Calculated properties

Formula  Symmetry  Method  Result
triclinic Na2MnU2(C2O4)6·4H2O  No. 2  r2SCAN+U  Mn 3d electron count per atom (filled states) 5.1; manganese 3d band centre (filled states only, valence band top at zero) -2.09 eV; U 6d electron count per atom (filled states) 1.4; uranium 6d band centre (filled states only, valence band top at zero) -5.89 eV; U 5f electron count per atom (filled states) 2.6; uranium 5f band centre (filled states only, valence band top at zero) -0.89 eV
hexagonal SmRhIn  No. 189  r²SCAN  Sm 5d electron count per atom (filled states) 2.1; mean energy of the filled samarium 5d states measured from the Fermi level -2.27 eV; Rh 4d electron count per atom (filled states) 8.5; mean energy of the filled rhodium 4d states measured from the Fermi level -2.16 eV; In 5s electron count per atom (filled states) 1.1; mean energy of the filled indium 5s states measured from the Fermi level -5.88 eV
rhombohedral Sr4ZnRe2O12  No. 166  r²SCAN  Zn 3d electron count per atom (filled states) 9.9; zinc 3d band centre (filled states only, valence band top at zero) -3.83 eV; Re 5d electron count per atom (filled states) 3.8; rhenium 5d band centre (filled states only, valence band top at zero) -5.15 eV; O 2p electron count per atom (filled states) 5.0; oxygen 2p band centre (filled states only, valence band top at zero) -2.34 eV
orthorhombic Cr2SiB2  No. 65  r²SCAN  Cr 3d electron count per atom (filled states) 5.4; mean energy of the filled chromium 3d states measured from the Fermi level -2.70 eV; Si 3p electron count per atom (filled states) 2.5; mean energy of the filled silicon 3p states measured from the Fermi level -5.65 eV; B 2p electron count per atom (filled states) 2.6; mean energy of the filled boron 2p states measured from the Fermi level -6.16 eV
monoclinic PtGeO4  No. 12  r2SCAN+rVV10  O 2p electron count per atom (filled states) 4.8; oxygen 2p band centre (filled states only, valence band top at zero) -3.71 eV
monoclinic Ag2CrZr2S6  No. 13  r²SCAN  Ag 4d electron count per atom (filled states) 9.8; mean energy of the filled silver 4d states measured from the Fermi level -4.62 eV; Cr 3d electron count per atom (filled states) 4.7; mean energy of the filled chromium 3d states measured from the Fermi level -3.43 eV; Zr 4d electron count per atom (filled states) 2.7; S 3p electron count per atom (filled states) 4.7
triclinic C17H18N2S2  No. 2  r2SCAN+rVV10  C 2p electron count per atom (filled states) 2.9; carbon 2p band centre (filled states only, valence band top at zero) -4.82 eV; H 1s electron count per atom (filled states) 0.7; hydrogen 1s band centre (filled states only, valence band top at zero) -5.52 eV; N 2p electron count per atom (filled states) 3.5; nitrogen 2p band centre (filled states only, valence band top at zero) -4.60 eV
tetragonal K4HfSe4  No. 137  r2SCAN+rVV10  K 3p electron count per atom (filled states) 6.0; potassium 3p band centre (filled states only, valence band top at zero) -13.16 eV; Hf 5d electron count per atom (filled states) 2.8; Se 4p electron count per atom (filled states) 5.0; selenium 4p band centre (filled states only, valence band top at zero) -1.09 eV
orthorhombic ScW5Mo6  No. 71  r²SCAN  Sc 3d electron count per atom (filled states) 2.0; mean energy of the filled scandium 3d states measured from the Fermi level -1.76 eV; W 5d electron count per atom (filled states) 4.8; mean energy of the filled tungsten 5d states measured from the Fermi level -2.75 eV; Mo 4d electron count per atom (filled states) 5.3; mean energy of the filled molybdenum 4d states measured from the Fermi level -2.55 eV
monoclinic LiGaI3  No. 11  r2SCAN+rVV10  Ga 4s electron count per atom (filled states) 1.1; gallium 4s band centre (filled states only, valence band top at zero) -6.06 eV; Ga 4p electron count per atom (filled states) 1.8; I 5p electron count per atom (filled states) 5.3; iodine 5p band centre (filled states only, valence band top at zero) -1.60 eV
orthorhombic PtCuAg2  No. 25  r²SCAN  Pt 5d electron count per atom (filled states) 9.3; mean energy of the filled platinum 5d states measured from the Fermi level -2.59 eV; Cu 3d electron count per atom (filled states) 9.8; mean energy of the filled copper 3d states measured from the Fermi level -2.25 eV; Ag 4d electron count per atom (filled states) 9.8; mean energy of the filled silver 4d states measured from the Fermi level -4.68 eV
monoclinic SrMg9In3  No. 12  r²SCAN  In 5s electron count per atom (filled states) 1.6; mean energy of the filled indium 5s states measured from the Fermi level -5.75 eV; In 5p electron count per atom (filled states) 3.5; mean energy of the filled indium 5p states measured from the Fermi level -2.69 eV